Computed values

* 2H-AlN, Pt_Al center, charge -1, spin 1, about Cs symmetry, nucleus: Al with 4 N at 1.82 to 1.90 Å, 3.04 Å from the atom with the most spin, mean of 2 alike: HSE06 (remark: the isotropic part lacks core polarization) ²⁷Al Fermi contact coupling A_iso 6.07 MHz, ²⁷Al anisotropic hyperfine constant b (A∥ = a + 2b) 0.51 MHz
* alpha-Al₂O₃ [R3̄c], Taᵢ center, charge 0, spin 1/2, about C1 symmetry, nucleus: Al with 6 O at 1.83 to 2.05 Å, 2.96 Å from the atom with the most spin: DD-PBE0 on HSE06 geometries (remark: the isotropic part lacks core polarization) ²⁷Al Fermi contact coupling A_iso 18.3 MHz, ²⁷Al anisotropic hyperfine constant b (A∥ = a + 2b) 0.56 MHz